MgZnSe2 [P3m1] by DFT-PBE => mean electron mass 0.14 electron masses
CdHgSSe [P3m1], (11-20) surface, 6.3 Å film by PET-MAD-S 1.6 (machine-learned potential) => surface energy 0.30 J/m²
WMoSi4 [C2/m], (100) surface, 3.9 Å film by DFT (LDA) => density of states within about 0.2 eV of the Fermi level 1.172 states/eV per atom
trigonal ordered InSe0.75S0.25 [P3m1], indium-site lead (site 4 of 4), 25% Pb doping, +1% biaxial strain in the (0001) plane by DFT (LDA) (remark: doubtful) => net spin moment of the cell 0.009 μB, largest spin moment on one atom 0.002 μB
wurtzite indium monoantimonide, (11-20) slab, 7.0 Å slab by DFT-PBE => ionization potential 4.92 eV [experiment: InSb (F-43m): ionisation energy = 4.8 eV (photoemission threshold)]
orthorhombic Co3Pd [Imm2] by DFT-PBEsol => lattice constant a 2.576 Å, lattice constant b 8.209 Å, lattice constant c 4.402 Å, density 10.10 g/cm³, mean distance to the nearest neighbour 2.485 Å, shortest distance between two atoms 2.475 Å
triclinic ordered CdS0.1Se0.9 [P1], selenium-site iodine (site 8 of 9), 1/18 substitution by r2SCAN+D3(BJ) => computed widest gap near the Fermi level 1.037 eV, computed gap between filled and empty levels 0.000 eV
cubic N4Sc3Ti [Pm-3m] by DFT-PBEsol (remark: doubtful: it includes the strain energy of another functional's geometry) => energy of mixing from ScN and TiN in the Fm-3m structure 10.35 meV/atom
triclinic O10PdPtSe4 [P-1] by rVV10 => mean distance from Pd to its 4 nearest neighbours 2.063 Å
trigonal ordered MgSe0.25Te0.75 [P3m1], neutral magnesium vacancy (site 3 of 4), 32-atom supercell, -1% in-plane biaxial strain, (0001)-oriented in the ordered crystal's frame, pure-element reservoirs by SevenNet-0 (machine-learned potential) => defect formation energy 3.11 eV
cubic C7Si [P-43m] by GFN1-xTB (tight binding) => highest zone-centre vibration of the computed cell 1225 cm⁻¹, energy of mixing from Si and C in the Fd-3m structure 593.8 meV/atom
monoclinic BiS3Sb [C2/m], ultrathin sheet, thickness 1 layer by r2SCAN+D3(BJ) (remark: doubtful: it includes the strain energy of another functional's geometry) => energy of formation -0.35 eV per atom
trigonal C5MoSi4 [P3m1], neutral carbon vacancy (site 5 of 5), 40 atoms per supercell by DFT (LDA) (remark: doubtful: the average over energy may be far from the value at the Fermi level itself, and can even change the other way) => density of states within about 0.4 eV of the Fermi level 0.262 states/eV per atom
triclinic Al6CIn3N8 [P1], distant pair by DFT-r2SCAN (remark: doubtful: the reference from which the result counts may be unsound) => interaction energy of the pair (negative for attraction) -0.063 eV
delta-WN [P-6m2], (11-20) surface, 8.6 Å film by DFT-PBE => surface energy 1.66 J/m²
cubic ordered InAs0.75P0.25 [P-43m], neutral arsenic self-interstitial, 32 atoms per supercell by DFT-PBEsol (remark: doubtful: the moment doesn't fit the electron count, so bands are partly filled on this k-mesh) => net spin moment of the cell 0.851 μB, largest spin moment on one atom 0.165 μB
tetragonal O2PbSn [P4mm], ultrathin sheet, 2L by HSE06@PBE (remark: doubtful) => electron affinity 3.96 eV
rhombohedral ordered ScAl0.5In0.5O3 [R3] by DFT-PBE => mean electron mass 0.50 electron masses
trigonal Fe3TiV2 [P-3m1] by PET-OMat-S (machine-learned potential) => energy of formation -0.22 eV per atom
tetragonal Al2NiPt [I4/mmm], (100) slab, 8.3 Å slab by DFT-r2SCAN => density of states within about 0.2 eV of the Fermi level 0.333 states/eV per atom
rhombohedral Be4CdS3Se2 [R3m], (11-20) slab, 5.4 Å slab by DFT-HSE06 => ionization potential 6.75 eV
trigonal Ga3LiNa2S3Se3 [P31m], (10-10) slab, 5.6 Å slab by HSE06@PBE (remark: doubtful: the cells may differ in a second way, such as a distortion that only some of them made, so their differences needn't come from the stated change) => ionization potential 6.08 eV
hexagonal C2Nb4PS [P-6m2], carbon-site oxygen, +2.4% biaxial strain in the (0001) plane, 1/8 doping by DFT-PBE => density of states within about 0.4 eV of the Fermi level 0.438 states/eV per atom
monoclinic ordered Zr0.5Ti0.5Ge0.5Si1.5 [C2], (100) slab, 8.7 Å slab by DFT (LDA) => computed band gap 0.00 eV